Relaxed structures from a DFT study of In on Ga's site at the Ga core of the 30° Shockley partial in GaP (F-43m)

They can include metastable forms and reference structures, such as a clean host or a free molecule. Learned potentials proposed many of the starting structures, and made any amorphous part.

The defect in the dipole's cell (Ga287InP288), relaxed in r2SCAN:
576
Lattice="20.6184 -18.908 0.9328 19.5518 18.908 -0.8187 0 0 15.4207" pbc="T T T"
P 12.019 9.046 -0.344
Ga 27.618 9.828 -0.276
P 16.534 5.899 -0.175
Ga 25.439 6.671 -0.197
P 18.74 9.034 -0.156
P 25.409 9.029 -0.201
Ga 14.263 9.825 -0.223
Ga 20.967 9.815 -0.151
P 14.287 12.19 -0.198
P 21.069 2.745 -0.067
Ga 16.597 3.543 -0.11
Ga 23.286 3.531 -0.092
P 23.222 5.889 -0.145
Ga 18.766 6.676 -0.144
P 20.969 12.175 -0.117
Ga 16.53 12.971 -0.126
Ga 23.19 12.958 -0.144
P 23.212 15.317 -0.072
Ga 21.179 0.387 0.045
P 16.593 15.331 -0.042
Ga 18.834 16.132 -0.017
P 12.472 -0.442 0.141
Ga 14.627 0.398 0.053
Ga 25.84 -2.73 0.23
Ga 12.493 -2.808 0.278
P 28.17 -6.67 0.388
P 30.427 -3.449 0.388
Ga 10.315 -6.06 0.451
Ga 30.41 -5.835 0.48
P 10.346 -3.745 0.457
P 8.069 -6.739 0.571
Ga 5.864 -2.792 0.688
Ga 32.695 -2.704 0.827
P 5.909 -0.414 0.824
Ga 3.76 0.421 0.929
P 39.645 -0.408 1.06
Ga 37.44 0.393 1.119
P 32.868 -0.359 1.23
P 4.061 2.768 1.157
Ga 6.33 3.541 1.22
P 6.388 5.904 1.32
Ga 33.161 3.6 1.442
P 33.194 5.95 1.478
Ga 8.642 6.663 1.5
P 9.216 -0.603 1.616
P 10.986 2.697 1.625
P 30.951 2.885 1.609
Ga 28.757 6.729 1.61
P 28.739 9.075 1.631
Ga 10.898 9.861 1.558
Ga 13.214 3.532 1.733
P 13.163 5.893 1.658
P 26.558 5.902 1.723
Ga 15.401 6.68 1.738
P 15.388 9.041 1.717
Ga 24.299 9.81 1.736
P 24.405 2.75 1.839
P 17.722 2.751 1.841
Ga 19.948 3.532 1.85
Ga 26.615 3.54 1.776
P 19.884 5.89 1.792
Ga 22.108 6.671 1.783
P 22.079 9.029 1.773
Ga 17.623 9.821 1.769
P 17.638 12.183 1.804
P 24.295 12.168 1.765
Ga 19.868 12.969 1.821
P 28.888 -0.391 1.882
Ga 24.536 0.392 1.937
P 19.919 15.33 1.903
Ga 22.145 16.128 1.884
P 15.649 -0.398 2.034
P 22.323 -0.397 1.974
Ga 11.306 0.374 1.994
Ga 17.859 0.397 1.992
P 18.011 -16.145 2.121
Ga 20.234 -15.347 2.09
P 20.225 -3.515 2.119
Ga 15.777 -2.757 2.134
Ga 22.458 -2.753 2.111
P 20.297 -12.984 2.165
Ga 15.856 -12.186 2.224
Ga 22.541 -12.229 2.197
Ga 18.05 -9.045 2.221
P 18.064 -6.684 2.188
P 24.78 -6.689 2.22
Ga 20.279 -5.867 2.189
P 13.572 -3.561 2.222
P 26.976 -3.534 2.199
Ga 29.208 -2.709 2.24
Ga 30.941 0.627 2.242
P 22.621 -9.884 2.318
P 15.837 -9.828 2.257
Ga 24.823 -9.054 2.268
Ga 13.61 -5.921 2.264
Ga 27.017 -5.896 2.29
Ga 9.19 -2.891 2.308
P 29.285 -9.864 2.392
Ga 11.413 -9.076 2.372
P 11.403 -6.725 2.399
P 31.535 -6.667 2.443
Ga 6.957 -5.962 2.511
P 6.975 -3.611 2.562
Ga 7.216 0.389 2.631
Ga 33.787 -5.911 2.652
P 33.84 -3.549 2.736
Ga 36.105 -2.778 2.827
P 2.735 -0.411 2.863
Ga 0.536 0.4 2.919
P 36.339 -0.419 3.029
Ga 34.146 0.361 3.126
P 7.501 2.708 3.135
P 34.248 2.753 3.326
Ga 32.092 6.719 3.426
Ga 9.781 3.445 3.478
Ga 29.885 3.694 3.548
P 9.777 5.835 3.459
P 29.854 6.018 3.539
P 12.019 9.044 3.512
Ga 12.015 6.665 3.561
Ga 14.261 9.829 3.633
Ga 27.629 9.833 3.577
P 14.35 2.743 3.702
P 27.726 2.756 3.697
Ga 16.587 3.532 3.749
P 16.528 5.891 3.681
P 23.228 5.892 3.709
Ga 18.762 6.673 3.713
Ga 25.446 6.681 3.656
P 18.741 9.033 3.698
P 25.414 9.039 3.653
Ga 20.97 9.818 3.704
P 14.28 12.196 3.66
P 20.98 12.18 3.737
Ga 16.522 12.971 3.734
Ga 23.205 12.967 3.71
Ga 27.801 0.373 3.826
P 21.074 2.748 3.786
Ga 23.289 3.532 3.761
P 16.576 15.332 3.823
P 23.258 15.332 3.78
Ga 18.814 16.129 3.843
P 18.999 -0.388 3.915
P 25.604 -0.405 3.903
Ga 14.474 0.393 3.932
Ga 21.209 0.392 3.892
P 21.335 -16.142 4.012
Ga 23.578 -15.359 4.033
Ga 19.107 -2.742 4.035
P 12.231 -0.417 4.039
Ga 16.903 -15.35 4.065
P 16.96 -12.984 4.133
P 23.653 -13.005 4.123
Ga 19.183 -12.196 4.101
P 19.197 -9.833 4.128
P 21.41 -6.687 4.108
Ga 16.95 -5.904 4.117
Ga 23.643 -5.907 4.133
P 16.899 -3.545 4.058
P 23.587 -3.548 4.06
Ga 12.439 -2.771 4.137
Ga 25.818 -2.755 4.093
Ga 25.89 -12.204 4.174
P 25.943 -9.836 4.204
Ga 14.74 -9.051 4.193
Ga 21.428 -9.05 4.16
P 14.735 -6.695 4.177
P 28.176 -6.667 4.244
P 30.444 -3.444 4.239
P 12.533 -9.846 4.272
Ga 28.179 -9.045 4.302
Ga 10.259 -5.902 4.315
Ga 30.416 -5.832 4.334
P 10.221 -3.511 4.327
P 8.06 -6.721 4.426
Ga 5.937 -2.794 4.537
P 6.191 -0.427 4.633
Ga 32.733 -2.733 4.669
Ga 31.01 0.624 4.723
Ga 3.944 0.387 4.754
P 39.58 -0.41 4.933
Ga 37.38 0.398 5.002
P 4.097 2.746 5.008
P 33.061 -0.412 5.074
Ga 6.351 3.527 5.062
P 6.401 5.894 5.166
Ga 33.185 3.608 5.276
P 33.206 5.956 5.333
Ga 8.65 6.661 5.35
P 30.988 2.87 5.425
Ga 10.904 9.863 5.416
P 10.944 2.673 5.505
P 13.152 5.876 5.518
Ga 28.751 6.735 5.49
P 28.735 9.079 5.496
Ga 13.194 3.508 5.598
Ga 26.605 3.542 5.612
P 19.885 5.89 5.646
P 26.553 5.904 5.578
Ga 15.394 6.671 5.593
Ga 22.109 6.669 5.636
P 15.386 9.034 5.569
P 22.077 9.027 5.628
Ga 17.623 9.817 5.622
Ga 24.297 9.806 5.591
P 24.289 12.162 5.626
P 29.065 -0.342 5.727
P 24.397 2.746 5.695
P 17.726 2.753 5.694
Ga 19.951 3.532 5.703
P 17.64 12.178 5.655
Ga 19.871 12.967 5.672
P 19.925 15.328 5.747
Ga 22.151 16.13 5.724
P 15.67 -0.403 5.831
P 22.299 -0.405 5.844
Ga 17.872 0.399 5.816
Ga 24.503 0.387 5.817
Ga 20.224 -15.344 5.948
P 17.998 -16.141 5.98
P 20.293 -12.982 6.021
Ga 22.525 -12.195 6.035
P 18.064 -6.684 6.048
Ga 20.288 -5.901 6.031
P 13.573 -3.565 6.045
P 20.228 -3.542 5.969
Ga 15.777 -2.761 5.973
Ga 22.452 -2.761 5.969
Ga 11.176 0.365 6.044
Ga 15.867 -12.179 6.076
P 15.865 -9.823 6.105
P 22.555 -9.833 6.076
Ga 18.086 -9.043 6.062
Ga 24.793 -9.046 6.106
P 24.787 -6.682 6.075
Ga 13.614 -5.924 6.104
Ga 27.027 -5.885 6.143
P 26.996 -3.519 6.051
Ga 29.235 -2.678 6.087
Ga 11.41 -9.079 6.197
P 11.405 -6.73 6.191
P 29.295 -9.866 6.25
P 31.534 -6.665 6.3
Ga 6.95 -5.974 6.378
Ga 9.158 -2.889 6.376
Ga 33.784 -5.907 6.517
P 6.951 -3.627 6.456
P 33.828 -3.544 6.614
Ga 36.089 -2.765 6.694
P 2.765 -0.408 6.651
Ga 0.562 0.401 6.725
Ga 7.085 0.406 6.685
P 36.27 -0.402 6.925
Ga 34.059 0.421 7.048
P 7.466 2.734 7.013
P 9.158 -0.597 7.063
P 34.237 2.786 7.192
Ga 9.76 3.464 7.348
P 9.772 5.846 7.317
Ga 32.087 6.726 7.278
Ga 29.892 3.591 7.382
P 29.871 5.95 7.385
Ga 12.014 6.668 7.417
P 12.025 9.046 7.366
Ga 27.614 9.828 7.434
P 27.708 2.772 7.541
P 16.533 5.9 7.536
Ga 25.438 6.67 7.513
P 25.406 9.028 7.509
Ga 14.267 9.826 7.487
P 14.289 12.191 7.512
Ga 27.879 0.419 7.619
P 14.372 2.744 7.556
P 21.068 2.743 7.644
Ga 16.596 3.545 7.6
Ga 23.285 3.529 7.618
P 23.221 5.887 7.565
Ga 18.765 6.676 7.567
P 18.74 9.034 7.554
Ga 20.967 9.815 7.56
P 20.969 12.175 7.594
Ga 16.531 12.971 7.584
Ga 23.19 12.957 7.566
P 23.213 15.316 7.639
P 25.665 -0.394 7.73
P 16.594 15.331 7.668
Ga 18.834 16.132 7.693
P 18.962 -0.397 7.774
Ga 14.625 0.399 7.763
Ga 21.178 0.385 7.755
P 21.342 -16.141 7.857
Ga 16.903 -15.344 7.928
Ga 23.583 -15.349 7.867
P 16.882 -3.542 7.914
P 23.596 -3.543 7.913
Ga 19.099 -2.755 7.883
Ga 25.827 -2.747 7.94
P 12.471 -0.441 7.851
P 16.961 -12.981 7.991
P 23.649 -12.989 7.953
Ga 19.184 -12.194 7.958
Ga 25.893 -12.211 8.018
P 19.2 -9.832 7.984
P 25.924 -9.841 8.04
Ga 14.744 -9.048 8.04
Ga 21.429 -9.047 7.984
P 14.721 -6.69 8.033
P 21.415 -6.686 7.963
Ga 16.94 -5.903 7.973
Ga 23.647 -5.904 7.987
Ga 12.491 -2.807 7.988
P 12.523 -9.825 8.122
Ga 28.167 -9.049 8.147
P 28.171 -6.671 8.099
P 30.427 -3.449 8.098
Ga 10.313 -6.06 8.162
Ga 30.411 -5.835 8.191
P 10.345 -3.745 8.167
P 8.067 -6.739 8.281
Ga 5.864 -2.794 8.399
Ga 32.696 -2.701 8.536
P 5.91 -0.417 8.534
Ga 3.761 0.415 8.637
P 39.645 -0.408 8.77
Ga 37.441 0.396 8.828
P 32.87 -0.355 8.938
P 4.065 2.761 8.862
Ga 6.333 3.539 8.929
P 6.392 5.901 9.027
Ga 33.164 3.603 9.151
P 33.199 5.952 9.187
Ga 8.645 6.662 9.209
P 9.216 -0.603 9.327
P 10.987 2.697 9.336
P 30.952 2.886 9.318
Ga 28.756 6.728 9.319
P 28.736 9.074 9.34
Ga 10.905 9.861 9.267
Ga 13.214 3.532 9.444
P 13.164 5.893 9.37
P 26.557 5.9 9.432
Ga 15.402 6.68 9.45
P 15.389 9.042 9.428
Ga 24.299 9.81 9.446
P 24.404 2.746 9.549
P 17.722 2.752 9.55
Ga 26.614 3.538 9.486
P 19.884 5.89 9.502
Ga 22.108 6.671 9.493
P 22.078 9.029 9.483
Ga 17.624 9.822 9.48
P 17.638 12.183 9.514
P 24.294 12.168 9.476
Ga 19.868 12.969 9.532
P 28.887 -0.392 9.592
Ga 24.534 0.387 9.647
Ga 19.947 3.532 9.559
P 19.919 15.33 9.613
Ga 22.145 16.128 9.595
P 15.648 -0.398 9.743
P 22.321 -0.403 9.683
Ga 11.306 0.374 9.705
Ga 17.858 0.399 9.699
P 18.012 -16.143 9.831
Ga 20.235 -15.346 9.8
P 20.231 -3.541 9.817
Ga 15.775 -2.757 9.843
Ga 22.456 -2.76 9.82
P 20.297 -12.984 9.875
Ga 15.861 -12.182 9.932
Ga 22.53 -12.202 9.883
P 22.555 -9.839 9.896
Ga 18.085 -9.045 9.914
P 18.065 -6.685 9.898
P 24.779 -6.69 9.93
Ga 20.289 -5.9 9.882
P 13.57 -3.56 9.932
P 26.974 -3.536 9.909
Ga 29.206 -2.71 9.949
P 15.863 -9.826 9.955
Ga 24.791 -9.053 9.954
Ga 13.609 -5.92 9.973
Ga 27.016 -5.898 9.999
Ga 9.19 -2.891 10.019
Ga 30.941 0.627 9.95
P 29.294 -9.865 10.097
Ga 11.409 -9.076 10.078
P 11.402 -6.725 10.109
P 31.537 -6.666 10.153
Ga 6.956 -5.962 10.222
P 6.975 -3.61 10.273
Ga 7.216 0.389 10.341
Ga 33.789 -5.91 10.362
P 33.841 -3.548 10.445
Ga 36.106 -2.777 10.536
P 2.735 -0.411 10.572
Ga 0.536 0.4 10.628
P 36.339 -0.419 10.738
Ga 34.146 0.362 10.835
P 7.501 2.708 10.846
P 34.248 2.753 11.036
Ga 32.092 6.719 11.133
Ga 9.78 3.445 11.189
P 9.777 5.835 11.17
P 29.854 6.018 11.248
P 12.019 9.044 11.223
Ga 29.884 3.694 11.257
Ga 12.015 6.665 11.272
Ga 14.261 9.829 11.344
Ga 27.629 9.833 11.286
P 14.35 2.743 11.413
P 27.726 2.756 11.406
P 16.528 5.891 11.392
P 23.228 5.891 11.418
Ga 18.762 6.673 11.423
Ga 25.446 6.681 11.365
P 18.741 9.033 11.409
P 25.414 9.039 11.363
Ga 20.97 9.818 11.415
P 14.28 12.196 11.371
P 20.98 12.18 11.447
Ga 16.522 12.971 11.444
Ga 23.205 12.968 11.42
Ga 27.802 0.373 11.536
P 21.074 2.747 11.495
Ga 16.587 3.532 11.459
Ga 23.289 3.532 11.471
P 16.576 15.332 11.533
P 23.258 15.333 11.491
P 19 -0.39 11.617
P 25.605 -0.405 11.613
Ga 14.474 0.393 11.642
Ga 21.21 0.391 11.6
Ga 18.815 16.13 11.553
P 21.334 -16.141 11.721
Ga 23.578 -15.357 11.726
Ga 19.108 -2.743 11.728
P 12.231 -0.417 11.75
Ga 16.903 -15.35 11.776
P 16.96 -12.984 11.843
P 23.653 -13.004 11.801
Ga 19.183 -12.196 11.81
P 19.197 -9.833 11.839
Ga 21.428 -9.05 11.805
P 21.41 -6.687 11.819
Ga 16.95 -5.905 11.826
Ga 23.643 -5.907 11.843
P 16.899 -3.546 11.766
P 23.587 -3.548 11.77
Ga 12.439 -2.771 11.848
Ga 25.818 -2.755 11.803
Ga 25.891 -12.203 11.877
P 25.944 -9.835 11.882
Ga 14.739 -9.051 11.885
P 14.734 -6.696 11.884
P 30.443 -3.444 11.948
P 12.532 -9.846 11.973
Ga 28.179 -9.045 11.995
P 28.176 -6.666 11.952
Ga 10.259 -5.902 12.025
Ga 30.416 -5.832 12.043
P 10.221 -3.511 12.038
P 8.06 -6.72 12.136
Ga 5.936 -2.792 12.248
P 6.189 -0.424 12.344
Ga 32.733 -2.734 12.378
Ga 31.009 0.623 12.431
Ga 3.942 0.393 12.462
P 39.581 -0.41 12.643
Ga 37.38 0.396 12.712
P 4.092 2.756 12.712
P 33.06 -0.414 12.782
Ga 6.348 3.53 12.77
P 6.397 5.897 12.873
Ga 33.183 3.606 12.986
P 33.202 5.954 13.042
P 30.986 2.869 13.134
Ga 8.646 6.663 13.058
Ga 10.899 9.863 13.124
P 10.943 2.673 13.216
P 13.151 5.877 13.229
Ga 28.752 6.736 13.199
P 28.737 9.08 13.204
Ga 13.194 3.508 13.308
Ga 26.606 3.544 13.322
P 26.553 5.906 13.288
Ga 15.394 6.67 13.304
Ga 22.109 6.67 13.346
P 15.384 9.034 13.281
P 22.078 9.028 13.338
Ga 17.622 9.817 13.333
Ga 24.298 9.806 13.302
P 24.289 12.162 13.337
P 29.066 -0.341 13.437
P 24.398 2.75 13.405
P 17.728 2.751 13.403
Ga 19.951 3.532 13.413
P 19.886 5.89 13.356
P 17.64 12.178 13.365
Ga 19.871 12.968 13.382
Ga 22.152 16.134 13.434
P 15.671 -0.403 13.54
Ga 17.874 0.396 13.522
Ga 24.505 0.391 13.527
P 19.925 15.329 13.457
P 22.301 -0.399 13.553
P 17.996 -16.144 13.69
Ga 20.223 -15.345 13.657
P 20.291 -12.983 13.731
Ga 22.535 -12.222 13.722
P 22.62 -9.877 13.656
Ga 20.277 -5.867 13.723
P 20.222 -3.517 13.667
Ga 15.779 -2.761 13.682
Ga 22.454 -2.754 13.677
Ga 15.862 -12.183 13.784
P 15.839 -9.825 13.803
Ga 18.052 -9.045 13.755
Ga 24.823 -9.048 13.793
P 18.063 -6.683 13.758
P 24.787 -6.681 13.785
Ga 13.615 -5.925 13.813
P 13.575 -3.566 13.754
P 26.998 -3.516 13.761
Ga 29.236 -2.677 13.797
Ga 11.175 0.365 13.755
Ga 11.413 -9.079 13.903
P 11.405 -6.73 13.9
Ga 27.027 -5.884 13.853
P 29.287 -9.864 13.954
P 31.532 -6.665 14.01
Ga 6.95 -5.973 14.089
Ga 9.158 -2.888 14.087
Ga 33.783 -5.908 14.228
P 6.95 -3.626 14.167
P 33.827 -3.545 14.324
Ga 36.089 -2.766 14.404
P 2.766 -0.403 14.362
Ga 0.562 0.402 14.435
Ga 7.084 0.408 14.396
P 36.269 -0.403 14.636
P 7.463 2.737 14.723
P 9.157 -0.596 14.773
Ga 34.055 0.414 14.758
P 34.227 2.776 14.903
P 9.768 5.848 15.027
Ga 32.086 6.726 14.988
Ga 9.757 3.466 15.058
Ga 29.894 3.594 15.092
P 29.871 5.952 15.095
Ga 12.011 6.668 15.127
Ga 27.885 0.427 15.329
P 14.373 2.743 15.266
P 27.71 2.778 15.252
P 25.672 -0.38 15.44
P 18.962 -0.392 15.484
P 21.341 -16.14 15.567
Ga 16.892 -15.36 15.638
Ga 23.581 -15.346 15.578
P 16.883 -3.541 15.625
P 23.611 -3.515 15.623
Ga 19.098 -2.748 15.593
P 16.94 -13.003 15.701
P 23.646 -12.985 15.664
Ga 19.157 -12.226 15.668
Ga 25.891 -12.21 15.729
P 19.067 -9.88 15.696
In 21.43 -9.047 15.697
P 14.721 -6.689 15.743
P 21.414 -6.543 15.672
Ga 16.94 -5.901 15.684
Ga 23.668 -5.868 15.697
P 12.519 -9.825 15.833
P 25.921 -9.84 15.75
Ga 14.738 -9.048 15.75
Ga 28.164 -9.049 15.857
